DFT results

- GaSn2Sb in I-42d, Cd substituting for Ga, 1 in 8: PBEsol substitutional energy 0.6 eV
- In5 Sr1 in F-43m, no. 216, In-site Cd (6-fold site), 1 in 20: r2SCAN (remark: doubtful) substitutional energy 0.0 eV
- Mo1 P4 Ta1 W2 in P-6m2, no. 187, P-site Cl (next to 3 Ta and 3 W), 1 in 16: r2SCAN+SOC (remark: doubtful: it includes the strain energy of another functional's geometry) substitutional energy 3.1 eV
- BaPtSi3 in I4mm, Pd substituting for Pt, 1 in 5: r2SCAN+rVV10 substitutional energy 0.7 eV
- Al2 Cd1 O6 Sn1 in P-3m1, no. 164, Cd-site In, 1 in 4: LAK (remark: doubtful: it includes the strain energy of another functional's geometry) substitutional energy -2.0 eV
- Ga4 N1 P3 in Pmm2, no. 25, P-site Se (site 2 of 2), 1 in 12: r2SCAN substitutional energy 0.3 eV
- Au4 Hf1 Mn1 in P4/mmm, no. 123, Hf-site W, 1 in 4: r2SCAN substitutional energy 3.4 eV
- Hf1 S8 Sn2 Ta1 in C2/m, no. 12, Sn-site Bi, 1 in 4: rev-vdW-DF2 (remark: doubtful: it includes the strain energy of another functional's geometry) substitutional energy 1.1 eV
- Ir1 Sn2 Zr6 in P-62m, no. 189, Sn-site Sb, 1 in 6: r2SCAN+SOC substitutional energy -0.7 eV
- Mo1 N2 Zr1 in P-6m2, no. 187, N-site S (next to 3 Mo and 2 Zr), 1 in 16: LDA (remark: doubtful: it includes the strain energy of another functional's geometry) substitutional energy 1.5 eV
- pyrochlore indium pyrosilicate, In-site Pt, 1 in 8: r2SCAN substitutional energy 4.6 eV
- TaIr in I41/amd, Ti substituting for Ta, 1 in 18: r2SCAN substitutional energy -0.6 eV
- Cl1 Ga4 La3 in I4/mcm, no. 140, Cl-site Se, 1 in 4: optPBE-vdW (remark: doubtful: it includes the strain energy of another functional's geometry) substitutional energy 0.0 eV
- orthorhombic magnesium germanium nitride, Ge-site Ru, 1 in 8: r2SCAN+D3(BJ)+SOC (remark: doubtful: it includes the strain energy of another functional's geometry) substitutional energy 3.6 eV
- Mn1 Mo1 V2 in P4/mmm, no. 123, Mn-site Cu, 1 in 8: PBEsol substitutional energy 1.1 eV
- beta-magnesium molybdate, Mg-site Au (site 2 of 2), 1 in 4: LDA (remark: doubtful: it includes the strain energy of another functional's geometry) substitutional energy 8.0 eV